DFT results

LDA predicts that a sheet of AsSbSe2Te (two layers, turned 180°, Se over Se) (remark: doubtful) has an ionization potential (IP) of 5.37 eV.
rev-vdW-DF2 gives a freestanding sheet of BP an ionization potential (IP) of 5.24 eV.
rev-vdW-DF2 predicts that a freestanding sheet of PtS2 (180°-twisted bilayer with S directly above non-interfacial S) (remark: doubtful) has an ionization potential (IP) of 5.85 eV.
LDA predicts that a freestanding sheet of Sb2Se2Te (2L, θ = 180°, Se atop Se) has an ionization potential (IP) of 5.45 eV.
HSE06@PBE predicts that a freestanding sheet of Bi2Se2Te (parallel bilayer, Se-on-Se stacking) has an ionization potential (IP) of 5.95 eV.
r2SCAN+rVV10 predicts that a sheet of Cr2Se2Te (remark: doubtful) has an ionization potential (IP) of 5.56 eV.
BLYP gives a freestanding sheet of WSeTe (remark: doubtful) an ionization potential (IP) of 5.13 eV.
PBE+D3(BJ) predicts that a freestanding sheet of ordered GaSe0.5S0.5 (180°-twisted bilayer, S-on-Se stacking) (remark: doubtful) has an ionization potential (IP) of 5.52 eV.
PBE gives a sheet of WSSe (two layers, turned 180°, S over Se) (remark: doubtful) an ionization potential (IP) of 4.26 eV.
HSE06 predicts that a sheet of WSTe (two layers, turned 180°, S over W) (remark: doubtful) has an ionization potential (IP) of 3.40 eV.
LDA predicts that a freestanding sheet of MoSSe (180°-twisted bilayer with S in the hollow position) (remark: doubtful) has an ionization potential (IP) of 4.78 eV.
HSE06@PBE gives a freestanding sheet of GeBi2Te4 (parallel bilayer, Te-on-Te stacking) an ionization potential (IP) of 5.30 eV.
revPBE+D3(BJ) predicts that a freestanding sheet of Zn2PBr (remark: doubtful) has an ionization potential (IP) of 4.19 eV.
MS2 predicts that a freestanding sheet of SnS2 (2L, θ = 180°, S atop S) has an ionization potential (IP) of 7.03 eV.
LDA predicts that a freestanding sheet of BiSbSe2Te (180°-twisted bilayer, Se-on-Sb stacking) has an ionization potential (IP) of 5.55 eV.
PBE predicts that a freestanding sheet of ZrSSe has an ionization potential (IP) of 5.72 eV.
PBE+D3(BJ) predicts that a freestanding sheet of ordered In0.5Ga0.5Se (remark: doubtful) has an ionization potential (IP) of 6.05 eV.
vdW-DF-cx gives a freestanding sheet of InS (180°-twisted bilayer, S-on-In stacking) an ionization potential (IP) of 6.00 eV.
PBE+D3(BJ) gives a sheet of ScSbTe3 (two layers, turned 180°, Te over a deeper Te) (remark: doubtful) an ionization potential (IP) of 3.40 eV.
HSE03 gives a sheet of Sc2SeTe2 (remark: doubtful) an ionization potential (IP) of 5.64 eV.
revPBE+D3(BJ) gives a freestanding sheet of GaSe (2L, θ = 180°, Se atop Se) an ionization potential (IP) of 5.47 eV.
PBE+D3(BJ) gives a freestanding sheet of Zn2PI (remark: doubtful) an ionization potential (IP) of 4.43 eV.
rSCAN gives a sheet of ZrS2 (two layers, turned 180°, S over Zr) an ionization potential (IP) of 6.76 eV.
PBEsol gives a freestanding sheet of PbBr2 an ionization potential (IP) of 7.03 eV.